[r2SCAN meta-GGA] Sc2IrGe3 [Cm]: energy of formation = -0.71 eV per atom
[r2SCAN meta-GGA] Y3MgRhPt2Zn2 [Amm2]: bulk modulus = 101 GPa
[r2SCAN shifted to the HSE06 gap with spin–orbit coupling] Tl4TeBr2 [I-42d]: computed onset above band gap = 0.30 eV, onset of direct absorption at 10 per μm = 2.07 eV, direct absorption at 589 nm = 11 per μm, efficiency of an ideal solar cell 0.5 μm thick by direct absorption = 24.6 %
[r2SCAN meta-GGA] LaMg3In2 [C2/m]: bulk modulus = 46 GPa